We ran RPBE//rev-vdW-DF2 on the reaction Mo(C6H6)(CO)3* + O* → Mo(CO)3* + cyclo[CH(O)CHCHCHCHCH]* on Mo(110) (remark: only an estimate, as no saddle converged) and found that its activation barrier from the separately adsorbed reactants is 3.62 eV. We ran RPBE//rev-vdW-DF2 on the reaction Ru(tmm)(CO)3* + O* → Ru(CH2C(CH)CH2)(CO)3* + OH* on Ru(0001) precovered with 10.1 O per nm² (1.59 nm² cell, tmm: trimethylenemethane) and found that its activation barrier from the separately adsorbed reactants is 1.88 eV.